DFT results

Formula & Symmetry & System & Theory & Result \\
\hline
ThSi2-type Si₂Y & - & point defect Ag_Si, 12.5% Ag-doped & DFT-r2SCAN & cell length a 4.091 Å; c 13.97 Å; average distance from the dopant site to its 3 nearest neighbors 2.378 Å; change in cell volume per atom 1.529 % \\
HgInPd₂Sc₄ & #12 & - & DFT-PBEsol & cell length a 8.282 Å; length of lattice vector b 4.769 Å; c 8.332 Å; crystal density 7.580 g/cm^3; average nearest-neighbor distance 2.873 Å; mean separation ⟨d⟩ between mercury and its 8 closest neighbors 2.912 Å \\
AgGaGeSe₄ & #82 & - & DFT-HSE06 & cell length a 5.865 Å; c 10.50 Å \\
Y3PdIn2Al3 & P31m & - & DFT-r2SCAN & cell length a 7.169 Å; c 4.431 Å \\